Simulation summary

We ran SevenNet-0 (machine-learned potential) on Sr2BaAl [P4mm, No. 99] (remark: without LO-TO splitting) and found that its highest zone-center phonon frequency is 162 cm-1.
When indium(III) phosphide (InP) is calculated with HSE06, the calculated band gap is 1.39 eV. In experiments on it, the band gap is 1.35 eV (sphalerite, at Γ).
We ran rev-vdW-DF2 on W2NbS3Se3 [Cm, No. 8] (remark: doubtful: it includes the strain energy of another functional's geometry) and found that its formation energy is -0.86 eV/atom.
We ran WC on Cu2CdSiS2TeSe [P1, No. 1] and found that its mean electron effective mass is 0.11 m_e.
When ordered W0.5Mo0.5Ru2Rh [Amm2, No. 38] is calculated with PBEsol, the volume is 13.8 Å³/atom.
We ran AM05 on ZrIrCu [Cmcm, No. 63] and found that its formation energy is -0.56 eV/atom.
We ran TASK on InGaB2N4 [I-42m] (+0.8% uniaxial strain along [001]) and found that its calculated smallest direct gap is 2.746 eV.
We ran HSE06 on KSrRhF6 [P312] (remark: doubtful) and found that its mean electron effective mass is 3.93 m_e.
When Ca3CdO4 [Pmmm, No. 47] (-1.5% biaxial (001) strain at constant perpendicular cell length) is calculated with r2SCAN+D3(BJ)-ATM, the energy relative to the unstrained cell is 5.965 meV/atom and the mean in-plane stress, positive in tension is -4.913 GPa.
When ordered Mg0.5Cd0.5GeP1.5As0.5 [P1, No. 1] ([010] axis strained by +4.5%, remaining dimensions unchanged) is calculated with r2SCAN (remark: doubtful), the mean electronic relative permittivity is 10.40 and the long-wavelength refractive index (mean over directions) is 3.225.
We ran r2SCAN on B2AsSb [P-4m2, No. 115] (uniaxial strain ∥ [001]: -0.75%) and found that its mean transverse strain is 0.164 %.
When ordered FeSi0.75Ge0.25 [Im-3m, No. 229] is calculated with PET-OMat-S (machine-learned potential), the shear modulus (Hill average) is 109.5 GPa, the Young's modulus (Hill average) is 282.6 GPa, the highest zone-centre vibration of the computed cell is 366.3 cm⁻¹, the energy of mixing from FeSi and FeGe in the Pm-3m structure is 29.26 meV/atom, the Poisson's ratio (Hill average) is 0.290 and the longitudinal speed of sound in a polycrystal is 7.133 km/s.
When Ge2N2O [Cmc21, No. 36] ([010] axis strained by +3%, remaining dimensions unchanged) is calculated with r2SCAN, the mean distance to the nearest neighbour is 1.786 Å, the shortest distance from O to its first shell of neighbours is 1.760 Å and the longest distance from O to its first shell of neighbours is 1.760 Å.
We ran PBEsol+DMFT on CuSiO3 [Pmma] (-1% biaxial strain in the (001) plane) (remark: not the ground state) and found that its largest lasting moment of a d shell in the paramagnet is 0.854 μB and its largest instantaneous moment of a d shell is 0.935 μB.
We ran r2SCAN on silver dithionate (AgSO3) [P21/m, No. 11] and found that its lowest optical phonon at the zone centre (negative if imaginary) is -487.8 cm⁻¹.
When Li3SO4F [P-43m, No. 215] is calculated with PBEsol, the calculated band gap is 6.42 eV.
When V3C2N [Immm] (+1.5% biaxial strain in the (001) plane) is calculated with r2SCAN, the lowest optical phonon at the zone centre (negative if imaginary) is -95.75 cm⁻¹.
When Ba2WO5 [C2/c, No. 15] is calculated with HSE06, the volume is 16.4 Å³/atom.
We ran LDA on SnGe2N4 [Imma, No. 74] (+1.5% (010) biaxial strain) and found that its calculated smallest direct gap is 0.756 eV.
We ran HSE06 on AlTaO4 [Cmmm] and found that its calculated band gap is 3.44 eV.
We ran optB88-vdW on Na2HfCl4Br2 [I4/m, No. 87] and found that its volume is 27.5 Å³/atom.
We ran r2SCAN+D3(BJ) on SnBr2I2 [C2/c, No. 15] and found that its lowest optical phonon at the zone centre (negative if imaginary) is 18.53 cm⁻¹.
When TiNbAl2 [Pmn21, No. 31] is calculated with HSE06, the longitudinal speed of sound in a polycrystal is 7.137 km/s, the transverse speed of sound in a polycrystal is 4.106 km/s and the elastic Debye temperature is 536.2 K.
When LaIrAs [I41md, No. 109] (+2% biaxial (100) strain at constant perpendicular cell length) is calculated with MN15-L, the calculated band gap is 0.00 eV. Experiment gives unstrained LaIrAs (I41md) a band gap of 0 eV (a metal, no gap).
When HfMoSn2S8 [C2/m] (-0.75% biaxial strain in the (010) plane) is calculated with PET-OMat-S (machine-learned potential), the lowest optical phonon at the zone centre (negative if imaginary) is -25.15 cm⁻¹.
When Ta4FeCo [I422, No. 97] is calculated with PBEsol, the lattice constant a is 6.027 Å, the lattice constant c is 4.998 Å, the density is 15.34 g/cm³ and the mean distance to the nearest neighbour is 2.553 Å.
We ran LDA on CsMg2Cd2P3 [R-3m, No. 166] and found that its formation energy is -0.47 eV/atom.
When ordered Hf0.25Zr0.75Br2 [R3m, No. 160] is calculated with r2SCAN+D3(BJ) (remark: without LO-TO splitting), the highest zone-center phonon frequency is 267 cm-1.
We ran PBEsol on Ti2NbC2Si [P-6m2, No. 187] and found that its bulk modulus is 212 GPa.
When Zr2VAl3 [R-3m, No. 166] is calculated with PBEsol, the lowest optical phonon at the zone centre (negative if imaginary) is 132.3 cm⁻¹.
We ran r2SCAN on NaYOsH6 [F-43m] (at 4 GPa) and found that its calculated band gap is 3.30 eV.
We ran HSE12 on epsilon-titanium(II) oxide (+1.5% (0001) biaxial strain) (remark: without LO-TO splitting) and found that its highest zone-center phonon frequency is 584 cm-1.